Calculated properties

We ran DFT (r2SCAN) on SrCaNI (space group No. 186) and found that its electron effective mass is 0.68 electron masses. When Cs4Na4PoTe3 (space group I4mm) is calculated with TASK, the computed smallest direct gap is 4.374 eV. When yavapaiite-type SrGeP2O8 (space group No. 12) (+1% strain along [010], no Poisson relaxation) is calculated with hybrid DFT (HSE06), the computed band gap is 6.3 eV. When CdMg3O4 (space group No. 115) is calculated with SCAN0, the computed band gap is 4.3 eV.